Calculated properties

With r²SCAN+rVV10, we obtain for a surface O atom (bonded to Si, and to W of the adsorbate; 0.5 Å below the adsorbate-free surface's top heavy atom) beside reacted WF6 (split into F5W (on O) and F (on Si)) on amorphous SiO2 bearing 4.1 OH groups per square nanometer (surface coverage 0.69 nm⁻²) (remark: one small patch, and a learned potential made the glass; the surface is metastable, as it has a lower form; other products may be lower) an oxygen–silicon bond length of 1.65 Å and an oxygen–tungsten bond distance to the adsorbate of 1.85 Å.